DFT results

Cl-terminated Ge(110), reaction P(SiH3)3(g) + Cl* → P(SiH3)2* + SiH3Cl(g) (exchange with a surface group; the two bonds swap partners) at a surface Ge atom, surface supercell of 1.36 nm²
functional: r2SCAN+rVV10
remark: includes the strain of a crowded layer
P-Ge distance at the transition state (a bond that the reaction forms): 2.48 Å
Si-Cl distance at the transition state (a bond that the reaction forms): 2.28 Å
P-Si distance at the transition state (a bond that the reaction breaks): 2.58 Å
Ge-Cl distance at the transition state (a bond that the reaction breaks): 2.69 Å
lower bound on the transition state's imaginary frequency: 127 cm-1